We ran r2SCAN on P impurity at the Σ5 (210)[001] symmetric tilt grain boundary in face-centered cubic Cu (one solute atom per 0.86 nm²) (remark: not checked against measurements) and found that its solute segregation energy at the fracture surface, lowest-energy site of both surfaces, relative to a substitutional site in bulk Cu (negative means attraction to the surface) is -1.60 eV.